First-principles data

| crystal | symmetry | case | functional | remark | result |
|---|---|---|---|---|---|
| Cd₃Y₄Fe₂ | P2/m | alternating spin-up and spin-down (010) planes | SCAN+rVV10 | - | D(E) averaged from about 0.4 eV below to about 0.4 eV above E_F 0.751 states/eV per atom; highest spin magnetic moment among all atomic sites 1.932 μ_B |
| SrAu₂GaAl | I-4m2 | - | PBEsol | without LO-TO splitting | highest-frequency Γ mode without LO–TO splitting 248 1/cm |
| CdPbSeTe | P4/nmm | 1 GPa | r2SCAN | - | volumetric strain -2.171 % |
| LaRuMnSi₂ | I-4m2 | - | HSE12s | - | D(E) averaged from about 0.2 eV below to about 0.2 eV above E_F 0.273 states/eV per atom; spin polarization around the Fermi energy 10.87 %; highest spin magnetic moment among all atomic sites 3.924 μ_B |